Calculated properties

Cd2SiS4 (Pnma) / r²SCAN+rVV10 / hydrogenic donor binding energy 24.0 meV / orbit radius of a donor electron in the hydrogenic model 23.4 Å / ε_static (point-charge screening) 12.8
ZnO (Immm) / DFT-r2SCAN / hydrogenic donor binding energy 4.7 meV / orbit radius of a donor electron in the hydrogenic model 57.0 Å / ε_static (point-charge screening) 28.7
TaSb3O8 (Pc) / DFT-r2SCAN / hydrogenic donor binding energy 10.6 meV / orbit radius of a donor electron in the hydrogenic model 20.6 Å / ε_static (point-charge screening) 32.5
InZn3HgLiS6 (Pm) / DFT-r2SCAN / hydrogenic donor binding energy 9.1 meV / orbit radius of a donor electron in the hydrogenic model 42.2 Å / ε_static (point-charge screening) 18.7
Cd4HgS5 (R3m) / r²SCAN+rVV10 / hydrogenic donor binding energy 14.6 meV / orbit radius of a donor electron in the hydrogenic model 45.2 Å / ε_static (point-charge screening) 10.9
TbNaS2 (R-3m) / DFT-r2SCAN / hydrogenic donor binding energy 73.61 meV / orbit radius of a donor electron in the hydrogenic model 7.8 Å / ε_static (point-charge screening) 12.6
PbHg4Mg8Sr5As12 (C2/m) / r²SCAN+rVV10 / hydrogenic donor binding energy 7.8 meV / orbit radius of a donor electron in the hydrogenic model 34.2 Å / ε_static (point-charge screening) 26.6
Tb2BaS4 (Pnma) / DFT-r2SCAN / hydrogenic donor binding energy 45.81 meV / orbit radius of a donor electron in the hydrogenic model 10.5 Å / ε_static (point-charge screening) 14.9
CdCaSe2 (R-3m) / r²SCAN+rVV10 / hydrogenic donor binding energy 8.62 meV / orbit radius of a donor electron in the hydrogenic model 47.8 Å / ε_static (point-charge screening) 17.4
Lu3AgCu2S6 (P31m) / DFT-PBEsol / hydrogenic donor binding energy 60.2 meV / orbit radius of a donor electron in the hydrogenic model 7.5 Å / ε_static (point-charge screening) 15.7
PtK3F (Pm-3m) / DFT-r2SCAN / hydrogenic donor binding energy 33.31 meV / orbit radius of a donor electron in the hydrogenic model 13.7 Å / ε_static (point-charge screening) 16.5
Ga15Cu4LiAs10S10 (P-4) / DFT-r2SCAN / hydrogenic donor binding energy 9.4 meV / orbit radius of a donor electron in the hydrogenic model 63.3 Å / ε_static (point-charge screening) 12.1
Ga2CdGeN4 (I-42m) / DFT-r2SCAN / hydrogenic donor binding energy 19.6 meV / orbit radius of a donor electron in the hydrogenic model 34.1 Å / ε_static (point-charge screening) 10.8
MgTlLiNaSbSe4 (P63mc) / DFT-r2SCAN / hydrogenic donor binding energy 0.6 meV / orbit radius of a donor electron in the hydrogenic model 150.7 Å / ε_static (point-charge screening) 94.6
Ga2ZnSe2S2 (P-42m) / r²SCAN+rVV10 / hydrogenic donor binding energy 32.5 meV / orbit radius of a donor electron in the hydrogenic model 23.6 Å / ε_static (point-charge screening) 9.4
InOCl (Pmmn) / r²SCAN+rVV10 / hydrogenic donor binding energy 124.71 meV / orbit radius of a donor electron in the hydrogenic model 8.6 Å / ε_static (point-charge screening) 6.9